Calculated properties

Crystal  Space group  Method  Remark  Ratio of bulk modulus to shear modulus  v_l [km/s]  Shear sound velocity [km/s]  Average sound speed v_avg [km/s]  Characteristic Debye temperature Θ [K]  κ_L,min [W/m-K]
CaHf4Se8  R-3m, #166  r²SCAN+rVV10  metallic, and in good metals electrons carry most of the heat  1.40  3.52  2.13  2.35  239  0.50